Calculated properties

Compound  Symmetry  Case  Functional  Remark  Result
rhombohedral PtZnBa3O6  R-3c  Ba vacancy  HSE  further charges may be stable  trap level E_t − E_v (2−/−) 0.67 eV; trap depth E_c − E_t (2−/−) 3.64 eV
trigonal Cu2BaGeS4  P3_121  Al atom occupying a Ge lattice site  r²SCAN with HSE06 band edges  -  trap level E_t − E_v (−/0) 0.10 eV; trap depth E_c − E_t (−/0) 2.29 eV